When an isolated neutral Li–Cd atom pair (lowest-energy electronic solution found, vs. two non-interacting atoms) is calculated with scalar-relativistic ωB97M-V (remark: not checked against measurements), the interatomic potential energy U(r) at r = 1.4 Å is 7.525 eV, the interatomic potential energy U(r) at r = 1.5 Å is 5.477 eV, the interatomic potential energy U(r) at r = 1.6 Å is 4.017 eV, the interatomic potential energy U(r) at r = 1.8 Å is 2.200 eV, the interatomic potential energy U(r) at r = 2 Å is 1.119 eV and the interatomic potential energy U(r) at r = 2.2 Å is 0.441 eV. When an isolated neutral Mg–Sb atom pair (lowest-energy electronic solution found, vs. two non-interacting atoms) is calculated with scalar-relativistic CCSD(T) (remark: not checked against measurements; less sure, as one determinant describes the pair poorly; the basis may hold a barely bound electron too tightly), the interatomic potential energy U(r) at r = 0.4 Å is 2204.0 eV. When an isolated pair of neutral Al and Au atoms (lowest electronic state found, relative to the separate atoms) is calculated with scalar-relativistic Hartree-Fock (remark: not checked against measurements), the interatomic potential energy U(r) at r = 1.2 Å is 50.66 eV, the interatomic potential energy U(r) at r = 1.3 Å is 32.39 eV, the interatomic potential energy U(r) at r = 1.4 Å is 20.65 eV, the interatomic potential energy U(r) at r = 1.5 Å is 12.90 eV, the interatomic potential energy U(r) at r = 1.6 Å is 7.791 eV and the interatomic potential energy U(r) at r = 1.8 Å is 2.152 eV. We ran scalar-relativistic PBE0 on an isolated pair of neutral Kr and Te atoms (lowest electronic state found, relative to the separate atoms) (remark: not checked against measurements) and found that its interatomic potential energy U(r) at r = 0.7 Å is 946.7 eV, its interatomic potential energy U(r) at r = 0.8 Å is 576.7 eV, its interatomic potential energy U(r) at r = 0.9 Å is 360.7 eV, its interatomic potential energy U(r) at r = 1 Å is 235.0 eV, its interatomic potential energy U(r) at r = 1.1 Å is 158.2 eV and its interatomic potential energy U(r) at r = 1.2 Å is 108.6 eV. We ran scalar-relativistic ωB97M-V on an isolated neutral K–Xe atom pair (lowest-energy electronic solution found, vs. two non-interacting atoms) (remark: not checked against measurements) and found that its interatomic potential energy U(r) at r = 3.25 Å is 0.205 eV, its interatomic potential energy U(r) at r = 3.5 Å is 0.111 eV and its interatomic potential energy U(r) at r = 3.75 Å is 0.067 eV. When an isolated pair of neutral Cu and I atoms (lowest electronic state found, relative to the separate atoms) is calculated with scalar-relativistic CCSD(T) (remark: not checked against measurements), the interatomic potential energy U(r) at r = 1.8 Å is 0.697 eV, the interatomic potential energy U(r) at r = 2 Å is -2.008 eV and the interatomic potential energy U(r) at r = 2.2 Å is -2.907 eV. We ran scalar-relativistic CCSD(T) on an isolated neutral O–K atom pair (lowest-energy electronic solution found, vs. two non-interacting atoms) (remark: not checked against measurements) and found that its interatomic potential energy U(r) at r = 1.4 Å is 3.486 eV, its interatomic potential energy U(r) at r = 1.5 Å is 1.518 eV, its interatomic potential energy U(r) at r = 1.6 Å is 0.012 eV and its interatomic potential energy U(r) at r = 1.8 Å is -1.841 eV. When an isolated neutral Mg–Hg atom pair (lowest-energy electronic solution found, vs. two non-interacting atoms) is calculated with scalar-relativistic MP2 (remark: not checked against measurements), the interatomic potential energy U(r) at r = 1.2 Å is 55.07 eV, the interatomic potential energy U(r) at r = 1.3 Å is 37.00 eV, the interatomic potential energy U(r) at r = 1.4 Å is 25.35 eV, the interatomic potential energy U(r) at r = 1.5 Å is 17.57 eV, the interatomic potential energy U(r) at r = 1.6 Å is 12.29 eV and the interatomic potential energy U(r) at r = 1.8 Å is 6.120 eV. We ran scalar-relativistic PBE0 on an isolated neutral H–Sr atom pair (lowest-energy electronic solution found, vs. two non-interacting atoms) (remark: not checked against measurements) and found that its interatomic potential energy U(r) at r = 0.25 Å is 502.1 eV, its interatomic potential energy U(r) at r = 0.3 Å is 344.1 eV, its interatomic potential energy U(r) at r = 0.35 Å is 248.9 eV, its interatomic potential energy U(r) at r = 0.4 Å is 186.1 eV, its interatomic potential energy U(r) at r = 0.45 Å is 141.6 eV and its interatomic potential energy U(r) at r = 0.5 Å is 108.8 eV. When an isolated neutral Sc–Ta atom pair (lowest-energy electronic solution found, vs. two non-interacting atoms) is calculated with scalar-relativistic PBE0 (remark: not checked against measurements; lacks spin-orbit coupling, which matters here), the interatomic potential energy U(r) at r = 1.6 Å is 5.624 eV, the interatomic potential energy U(r) at r = 1.8 Å is 0.548 eV, the interatomic potential energy U(r) at r = 2 Å is -1.177 eV and the interatomic potential energy U(r) at r = 2.2 Å is -1.502 eV. When an isolated neutral Mg–As atom pair (lowest-energy electronic solution found, vs. two non-interacting atoms) is calculated with scalar-relativistic MP2 (remark: not checked against measurements), the interatomic potential energy U(r) at r = 0.25 Å is 4784.6 eV, the interatomic potential energy U(r) at r = 0.3 Å is 3133.0 eV, the interatomic potential energy U(r) at r = 0.35 Å is 2123.6 eV, the interatomic potential energy U(r) at r = 0.4 Å is 1485.6 eV, the interatomic potential energy U(r) at r = 0.45 Å is 1073.6 eV and the interatomic potential energy U(r) at r = 0.5 Å is 800.2 eV. When an isolated pair of neutral He and Ag atoms (lowest electronic state found, relative to the separate atoms) is calculated with scalar-relativistic LDA (remark: not checked against measurements), the interatomic potential energy U(r) at r = 0.7 Å is 69.73 eV, the interatomic potential energy U(r) at r = 0.8 Å is 42.80 eV, the interatomic potential energy U(r) at r = 0.9 Å is 26.59 eV, the interatomic potential energy U(r) at r = 1 Å is 16.55 eV, the interatomic potential energy U(r) at r = 1.1 Å is 10.30 eV and the interatomic potential energy U(r) at r = 1.2 Å is 6.429 eV.